Computed values

We ran DFT-PBEsol on Y$_{2}$Sc$_{4}$Ge$_{3}$O$_{2}$ [No. 139] and found that its density of states within about 0.4 eV of the Fermi level is 0.506 states/eV per atom, its shear modulus (Hill average) is 67.09 GPa, its Young's modulus (Hill average) is 165.4 GPa, its elastic constant C11 is 201.0 GPa, its elastic constant C12 is 84.00 GPa and its elastic constant C13 is 43.61 GPa. When the (010) surface of BiAsS3 [Pnma] (7.5 Å film) is calculated with vdW-DF3-opt2, the electron affinity is 4.3 eV. When Cr on the Fe site in FeSi$_{2}$ [No. 123] (1 in every 8 substituted) is calculated with HSE12, the density of states within about 0.4 eV of the Fermi level is 0.101 states/eV per atom. When VPd [No. 129] is calculated with PET-OMat-S (machine-learned potential), the formation energy is -0.2 eV per atom. We ran r2SCAN+SOC on a neutral Pd-on-Ca antisite defect in Ca$_{2}$Pd$_{4}$InSb$_{3}$ [No. 115] (relative to the pure elements, supercell of 30 atoms) (remark: doubtful: it includes the strain energy of another functional's geometry) and found that its formation energy is 3.1 eV. When the (100) surface of β-AgGaO$_{2}$ (slab thickness = 13.6 Å) is calculated with optB86b-vdW, the electron affinity is 5.5 eV. When a neutral Al vacancy (site 1 of 2) in NbPt12Al3 [P4/mmm] (32-atom cell, from the pure elements) is calculated with PET-MAD-S 1.6 (machine-learned potential), the formation energy is 3.5 eV. When Li4OBr2 [Fmmm] is calculated with PBEsol+D3, the calculated band gap is 4.8 eV.